Q: What does PBEsol give for PdZrSe4 in P2/m (at the lattice parameters of ZrPdTe4)?
A: The theoretical electronic band gap is 0.00 eV.

Task: estimate the PBEsol result for Ge2ZrHfO6 in Pmm2.
Answer: formation energy -2.33 eV atom⁻¹

Q: What does r2SCAN give for Ga2MnLa in P4/mmm?
A: The theoretical electronic band gap is 0.00 eV.

Measurements on LiYF4 (scheelite, I41/a) find a band gap of 10.3 eV (single crystal).
Task: estimate the HSE06@PBE result for YLF in R-3m.
Answer: theoretical Eg^dir 8.942 eV

Task: estimate the r²SCAN+rVV10 result for ordered Si0.5Ge0.5 in Pmma (biaxially strained by +2.4% in the (100) plane).
Answer: theoretical Eg^dir 0.640 eV

Task: estimate the PET-OMat-S (machine-learned potential) result for CoNiB2 in I-4m2 (remark: without LO-TO splitting).
Answer: highest-frequency Γ mode without LO–TO splitting 741 cm^-1

Task: estimate the r2SCAN result for NiVHf2Si4 in Pm.
Answer: mean bond length between the V site and its 8 nearest neighbours 2.679 Å

Q: What does RPBE give for B2 CdCa in Pm-3m (remark: without LO-TO splitting)?
A: The highest-frequency Γ mode without LO–TO splitting is 131 cm^-1.

Q: What does AM05 give for orthorhombic magnesium silicon nitride in Pna21?
A: The average electron effective mass is 0.36 m_0.

Task: estimate the PBEsol result for PbHgSTe in R3m.
Answer: atomic volume 31.1 A^3/atom

Task: estimate the WC result for CsCdSb in P4/nmm.
Answer: theoretical electronic band gap 0.00 eV

Task: estimate the PBE+D3(BJ) result for VInP2Br2 in P-6m2 ((0001) plane strained biaxially by +1%, remaining dimensions unchanged).
Answer: electronic DOS in a window of about ±0.2 eV centered on the Fermi energy 0.597 states/eV per atom, strain energy 1.643 meV per atom and average in-plane normal stress (+ tensile, − compressive) 1.214 GPa

Task: estimate the PET-OMAD-S (machine-learned potential) result for AgW6 in Fmmm.
Answer: atomic volume 15.8 A^3/atom

Q: What does PET-OMat-S (machine-learned potential) give for PdPtCs4 in R-3m?
A: The lowest q = 0 optical phonon frequency ν_opt (minus sign if imaginary) is 23.95 cm^-1.

Q: What does optB88-vdW give for ordered WSe1.5S0.5 in Cm (biaxially strained by -1.5% in the (100) plane) (remark: doubtful)?
A: The average electron effective mass is 0.52 m_0.

Task: estimate the r2SCAN result for AlInPSb in R3m.
Answer: lowest q = 0 optical phonon frequency ν_opt (minus sign if imaginary) 55.12 cm^-1

Q: What does WC give for AgGaSeTe in Cm?
A: The electronic DOS in a window of about ±0.2 eV centered on the Fermi energy is 0.395 states/eV per atom and the Fermi velocity averaged over the Fermi surface is 6.357 10⁵ m/s.

Task: estimate the PBE result for ordered Hf0.5Ti0.5N in P-6m2.
Answer: length of lattice vector a 3.064 Å, c-axis length 5.292 Å, theoretical density 9.820 g/cm3 and ⟨dNN⟩ 2.194 Å

Task: estimate the PBEsol result for KYZr2O6 in P4/mmm.
Answer: atomic volume 13.5 A^3/atom

Task: estimate the PBE result for TiZrBa2O6 in P4/mmm (biaxially strained by +1% in the (001) plane).
Answer: average electron effective mass 0.66 m_0

Q: What does PBEsol give for In6P3As2Sb in P-4m2 (at 6 GPa)?
A: The change in cell volume is -8.069 %.

Q: What does MACE-MPA-0+D3(BJ) (machine-learned potential) give for AsNbO4 in Pnna?
A: The atomic volume is 13.8 A^3/atom.

Task: estimate the PET-OMat-S (machine-learned potential) result for AlGa2As3 in Imm2.
Answer: lowest q = 0 optical phonon frequency ν_opt (minus sign if imaginary) 75.57 cm^-1

Task: estimate the PET-OMat-S (machine-learned potential) result for Zr2SnPtS8 in C2/c.
Answer: Hill shear modulus 20.43 GPa, Young's modulus (Voigt–Reuss–Hill average) 51.36 GPa, maximum zone-centre phonon frequency ω_max of the modelled cell 324.3 cm^-1 and relative energy taking the C2/m atomic ordering with 67% unlike-species pairs as zero -3.962 meV per atom

Task: estimate the PBEsol result for TaSiC2 in P3m1 (P3m1 order with 25% unlike pairs).
Answer: electronic DOS in a window of about ±0.4 eV centered on the Fermi energy 0.311 states/eV per atom and ΔE relative to the P63mc configuration -82.86 meV per atom

Q: What does PBEsol give for Lu2C2O7 in C2/m?
A: The atomic volume is 10.3 A^3/atom.

Q: What does r2SCAN give for PbCa3 in Pm-3m (+1.6% [001] uniaxial strain, lateral dimensions fixed) (remark: doubtful: differences from other cells or methods may come from unequal k-meshes, smearings or other settings)?
A: The electronic DOS in a window of about ±0.2 eV centered on the Fermi energy is 0.149 states/eV per atom, the strain energy is 3.500 meV per atom and the uniaxial tensile stress (negative in compression) is 0.970 GPa.

Task: estimate the PBEsol result for Hf3Si3N8 in R-3m.
Answer: formation energy -1.20 eV atom⁻¹

Task: estimate the r2SCAN result for CsLiAu2Cl6 in I-4m2 (at 1.5 GPa).
Answer: length of lattice vector a 7.181 Å, c-axis length 10.55 Å, theoretical density 4.558 g/cm3, ⟨dNN⟩ 2.588 Å, shortest Cs nearest-neighbour distance 3.605 Å and maximum first-shell bond length around cesium 3.666 Å

Task: estimate the PBEsol result for dicalcium cuprate in Immm.
Answer: electronic DOS in a window of about ±0.2 eV centered on the Fermi energy 0.116 states/eV per atom

Task: estimate the HSE06@PBE result for ZnCd6STe6 in Cm ((100) plane strained biaxially by +1%, remaining dimensions unchanged).
Answer: theoretical electronic band gap 1.37 eV

Task: estimate the PET-OMat-S+D3(BJ) (machine-learned potential) result for Al4GaPAs4 in R3m.
Answer: formation energy -0.41 eV atom⁻¹